With DFT-r2SCAN, we obtain for an O atom (bonded to 1 In, 1 Ga and 1 Zn; 2.98 Å from the defect) at an O vacancy (charge 0; the missing O was bonded to 2 In and 1 Zn; nearest metals Zn at 1.7 Å, In at 1.8 Å, In at 2.2 Å, Zn at 2.7 Å and Zn at 3.1 Å) in amorphous form of InGaZnO4 (remark: such values missed their lab check; a learned potential made the glass) an oxygen-17 quadrupolar coupling C_Q of 5.64 MHz and an EFG asymmetry parameter η of 0.73.